Calculated properties

[DFT-r2SCAN] Mn9Al (space group C2221, no. 20) (remark: the magnetic order is undecided): magnetization M = 0.40 μB per atom
[r2SCAN+rVV10] Au2TcI6 (space group R-3): cell volume per atom = 32.8 A^3/atom
[DFT-r2SCAN] Sr3Co2O8 (space group R-3m, no. 166): cell volume per atom = 13.5 A^3/atom
[the RPA on the volume (on PBEsol's orbitals)] Na2Ga2O3 (space group C2/m, no. 12): RPA atomic volume = 13.29 A^3/atom
[DFT-r2SCAN] GdCoIr2B2 (space group P6222, no. 180): bulk modulus = 231 GPa
[DFT-r2SCAN] Ni3PtH (space group Pm-3m, no. 221): maximum magnetic moment on an individual atom = 0.60 Bohr magnetons, magnetisation μ_0M = 0.48 T, modulus of the electron spin polarization P(E_F) = 64 %, magnetic energy difference ΔE = E_other − E_FM (lowest-energy other order) = 24 meV per magnetic atom
[DFT-HSE06] Pb2LaF7 (space group Imm2, no. 44): ΔH_f = -3.12 eV per atom
[r2SCAN+rVV10] NaLi2AlF6 (space group P21, no. 4), spin polarization neglected: volumetric mass density = 3.08 g/cc, crystal binding energy relative to isolated atoms = 4.81 eV per atom
[r2SCAN+rVV10] FeVF6 (space group P2/c, no. 13): maximum magnetic moment on an individual atom = 3.95 Bohr magnetons, magnetisation μ_0M = 0.00 T, magnetic energy difference ΔE = E_other − E_FM (lowest-energy other order) = -101 meV per magnetic atom
[DFT-r2SCAN] MgPd4As2 (space group P42/mnm, no. 136): ΔH_f = -0.45 eV per atom
[an optimally tuned hybrid] antifluorite sodium oxide: theoretical energy gap = 4.90 eV
[DFT-PBE] Rh3Sn (space group I4/mmm, no. 139): magnetization M = 0.00 μB per atom
[DFT-r2SCAN] C14 Ta2Ni3Si: volumetric mass density = 12.21 g/cc, energy above the convex hull of competing phases = 12 meV atom⁻¹, crystal binding energy relative to isolated atoms = 6.26 eV per atom, DOS at the Fermi level = 0.58 per eV per atom
[DFT-r2SCAN] CaMn2Ni3 (space group P6/mmm, no. 191): magnetization M = 1.49 μB per atom
[DFT-r2SCAN] Lu2NpSc2Pt5 (space group Cmcm, no. 63): cell volume per atom = 20.3 A^3/atom
[DFT-r2SCAN] CsCl-type AuZn: volumetric mass density = 13.93 g/cc, energy above the convex hull of competing phases = 14 meV atom⁻¹, DOS at the Fermi level = 0.23 per eV per atom
[DFT-PBEsol] CsAuS3 (space group P21/c, no. 14): ΔH_f = -0.47 eV per atom
[DD-RSH-CAM with spin-orbit coupling] ZnAl2S4 (space group Fd-3m): theoretical energy gap = 3.85 eV [experimental value: band gap = 3.42 eV (spinel)]
[DFT-r2SCAN] Zr2CoAl3 (space group R-3m): volumetric mass density = 5.34 g/cc, energy above the convex hull of competing phases = 15 meV atom⁻¹, crystal binding energy relative to isolated atoms = 5.03 eV per atom, DOS at the Fermi level = 0.54 per eV per atom
[DFT-PBE] cesium tetrachlorochromate(II) (Cs2CrCl4) (space group Cmce, no. 64): magnetization M = 0.57 μB per atom
[r2SCAN+rVV10] Hf2Zr3Au3B (space group P63/mcm, no. 193): cell volume per atom = 18.4 A^3/atom
[r2SCAN+D4] oxygen (O) (space group Fmmm, no. 69): volumetric mass density = 1.81 g/cc, energy above the convex hull of competing phases = -67 meV atom⁻¹ [experimental value: O2 (γ, cubic, Pm-3n): density = 1.32 g/cm³ (48 K, X-ray)]
[DFT-HSE06] rutile chromium dioxide (space group P42/mnm, no. 136): magnetization M = 0.67 μB per atom [experimental value: saturation moment per atom = 0.67 μB (rutile, 0 K)]
[DFT-r2SCAN] Mn3Fe5As4 (space group Pm): magnetization M = 0.10 μB per atom
[DFT-r2SCAN] EuHfP2 (space group R-3m, no. 166): magnetization M = 0.00 μB per atom
[DFT-PBE] CsAlMo2O8 (space group P-3m1): ΔH_f = -2.30 eV per atom
[DFT-HSE06] ordered ThSe1.5S0.5 (space group Pmc21, no. 26): theoretical smallest valence-to-conduction band separation at the same k-point = 1.16 eV
[DFT-HSE06] Ra3BaO4 (space group P63/mmc, no. 194): theoretical smallest valence-to-conduction band separation at the same k-point = 3.35 eV
[r2SCAN+rVV10] Rb3KNa2P2 (space group P-4m2): theoretical energy gap = 1.36 eV
[DFT-r2SCAN] CaAl2O(BO3)2 (space group P-6, no. 174): magnetization M = 0.00 μB per atom
[DFT-HSE06] K2PdP2 (space group Cmcm, no. 63): theoretical energy gap = 1.85 eV
[DFT-r2SCAN] KZnN (space group I4/mmm): volumetric mass density = 2.93 g/cc, energy above the convex hull of competing phases = 48 meV atom⁻¹, crystal binding energy relative to isolated atoms = 2.46 eV per atom